Calculated properties

## methylated amorphous SiO2 with 2.8 Si-CH3/nm² and 1.4 OH/nm² (model of SiOCH), reaction [CHO2]* + Ru(EtCp)2 → EtCp* + [CHO2]Ru(EtCp) (Ru(EtCp)2 = bis(ethylcyclopentadienyl)ruthenium) at a full inhibitor layer of HCOOH (bound by HCOOH + OH* → CHO2* + H2O; 1.4 per nm²), 1.45 nm² cell, gas at 10 Pa
transition-state theory on ωB97M-V//r2SCAN+rVV10 results
remark: not checked against measurements; one patch of a glass that a learned potential made; the slab may have a lower form; with estimated vibrations
Arrhenius activation energy for product desorption into the gas phase at 250 °C: 0.84 eV
common logarithm of k_des in s⁻¹ for the volatile product at 250 °C: 8.8

## a-Si3N4 with 4.3 NH2/nm² and 4.3 NH/nm², reaction [CHO2]* + HfCl4 → Cl* + [CHO2]HfCl3 at a full inhibitor layer of HCOOH (bound by HCOOH + NH2* → CHO2* + NH3; 4.3 per nm²), less one molecule per cell,, 1.16 nm² cell, gas at 10 Pa
transition-state theory on HSE06-D3(BJ)//r2SCAN+rVV10 results
remark: not checked against measurements; its edge-sharing tetrahedra may be unusually reactive; one patch of a glass that a learned potential made; the slab has a lower form; with estimated vibrations
Arrhenius activation energy for product desorption into the gas phase at 250 °C: 1.31 eV
common logarithm of k_des in s⁻¹ for the volatile product at 250 °C: 6.2

## OH-terminated amorphous HfO2 (6.7 OH nm⁻²), reaction O-H* + WF6 → O-WF5* + HF, 1.19 nm² cell, gas at 10 Pa
transition-state theory on optB88-vdW//r2SCAN+rVV10 results
remark: not checked against measurements; one patch of a glass that a learned potential made
Arrhenius activation energy for product desorption into the gas phase at 250 °C: 0.62 eV
common logarithm of k_des in s⁻¹ for the volatile product at 250 °C: 10.2